Calculated properties

ScAg3Zn2 (P6_3/mmc), Sc-site W, 1 in 6
functional: optB88-vdW
remark: doubtful: it includes the strain energy of another functional's geometry
substitution energy: 3.59 eV

Ag2SiTe3 (Cc)
functional: MACE-MPA-0 (machine-learned potential)
shear modulus (Hill average): 10.94 GPa
Young's modulus (Hill average): 29.70 GPa
Poisson's ratio (Hill average): 0.357
longitudinal speed of sound in a polycrystal: 2.987 km/s
transverse speed of sound in a polycrystal: 1.408 km/s
elastic Debye temperature: 149.5 K

BAl2InSb2As2 (P2)
functional: DFT-r2SCAN
density: 4.847 g/cm³
mean distance to the nearest neighbour: 2.368 Å
mean distance from Al to its 4 nearest neighbours: 2.575 Å
mean distance from In to its 4 nearest neighbours: 2.686 Å

Rh3Co4 (R3m), (11-20) facet, 6.5 Å film
functional: DFT-r2SCAN
remark: doubtful
work function: 4.45 eV